{"compound": "FeCo4", "space_group": "I4/m", "method": "DFT-r2SCAN", "modulus of rigidity [GPa]": 71, "Young modulus [GPa]": 192}